Formula & Symmetry & Case & Functional & Remark & Result \\
\hline
methylated amorphous SiO$_{2}$ with 2.8 Si-CH$_{3}$/nm² and 1.4 OH/nm² (model of SiOCH) & - & methoxytrimethylsilane adsorbed, 1.45 nm² cell & r²SCAN+rVV10 & one patch of a glass that a learned potential made; the slab may have a lower form & adsorption-induced change in cell dipole moment, positive with the positive end outward 0.22 e Å; zero-point energy correction to the adsorption energy 0.06 eV; ΔS$_{ads}$^harm at 250 °C, 1 bar -192 J/(mol K) \\
N dopant on the O site at the 180° (010) domain wall in orthorhombic Pca2_1 HfO$_{2}$ & - & with the tetragonal pattern kept and the polar layers in register, charge -1, defect at (0.25, 0.25, 0.25) of the non-polar parent's cell, 4-fold O site, one defect per 53 Å² of wall & PBEsol on r²SCAN+rVV10 geometries & not checked against measurements; uncorrected for its images' field, which can attract the wall & E$_{b}$ to the domain wall (positive if attractive) 0.004 eV; absolute energy difference between the two domains 0.001 eV \\
underdense amorphous InGaZnO$_{4}$ of density 4.75 g/cm³ & - & In atom (neighbours O at 1.98, 2.03, 2.09 and 2.21 Å; nearest metal Zn at 2.91 Å; 2.33 Å from the defect) at an O vacancy (charge +1; the missing O was bonded to 2 In and 1 Ga; nearest metals Ga at 1.7 Å, In at 2.0 Å, In at 2.3 Å, Ga at 3.3 Å and Zn at 3.8 Å) & LAK on r²SCAN geometries & a learned potential made the glass; this form is never the stable one in HSE06 & site-projected s spin magnetisation (PAW sphere) 0.001 electrons; p-projected spin density integrated over the atomic PAW sphere -0.002 electrons; atomic d spin population ρ$_{d}$ within the PAW radius 0.003 electrons \\
reaction in which HOCl oxidizes the Si-Si bond of the silicon model cluster Si(SiH$_{3}$)$_{2}$(OH)-SiH$_{3}$ in water & - & 3 further explicit waters, etchant at 1 mol/L, one-step oxidation & PBE0-D3(BJ)/SMD//B3LYP-D4 & this method missed its lab check & Gibbs free energy of activation ΔG‡ at 25 °C for the greatest climb from the reactants or any previously reached minimum 66.7 kJ/mol; log₁₀(k$_{TST}$/s⁻¹) per bond (25 °C, [etchant] = 1 M) 1.1 \\
the reaction CH3CH(O)CH2NCH2* → CH3CH(O)CH2NCH* + H* on Ni-terminated δ-Ni2Si(100) (axes b < a < c) & - & - & rev-vdW-DF2 & this method missed its lab check & activation energy from the adsorbed reactant 0.44 eV \\
Re at the Σ17 (530)[001] symmetric tilt grain boundary in bcc Mo & - & substituting for Mo 1.9 Å from the boundary plane, one solute atom per 0.87 nm² & r2SCAN meta-GGA & this method missed its lab check & solute segregation energy, referenced to a substitutional site in bulk Mo (negative values favour segregation) -0.08 eV \\
GaN & P6$_{3}$mc & wurtzite structure, under a constant hydrostatic pressure of 8 GPa, in shear on (0001) along [1-100], other stresses relaxed, stress and strain counted from the hydrostatic state & r2SCAN meta-GGA & - & d(Ga–N) of the most stretched bond at shear strain γ = 0% 1.931 angstrom; d(Ga–N) of the most stretched bond at shear strain γ = 1.4% 1.931 angstrom; d(Ga–N) of the most stretched bond at shear strain γ = 3.5% 1.931 angstrom; d(Ga–N) of the most stretched bond at shear strain γ = 7% 1.934 angstrom; d(Ga–N) of the most stretched bond at shear strain γ = 10.5% 1.939 angstrom; d(Ga–N) of the most stretched bond at shear strain γ = 14% 1.946 angstrom \\
7 at.% F-doped silica glass (SiOF) modeled as Si$_{36}$F$_{8}$O$_{68}$ & - & one NH3 molecule & transition-state theory on rev-vdW-DF2 on r²SCAN+rVV10 geometries & not checked against measurements; the glass is a bond-switching model; may hold only below about 10^5 Pa; uncertain by an order of magnitude or more; a real film may be far more permeable; in some cells a lower path may be missing & 5-cell median of log₁₀ permeability at 25 °C in the dilute limit, with permeability in mol·m/(m²·s·Pa) -21.5 \\